[r2SCAN+rVV10 with independent particles and HSE06's gap, at long wavelengths] ordered Hf0.5Zr0.5Cl4 [C2, no. 5], gap: HSE06, wavelength: 589, thickness: 500: n(0) (IPA) = 1.96, Δn(ω→0) in the IPA = 0.054
[DD-r2SCANH with spin-orbit coupling] SnAl2ZnN4 [P-42m, no. 111]: lowest direct band-to-band transition energy minus band gap in DD-r2SCANH = 0.00 eV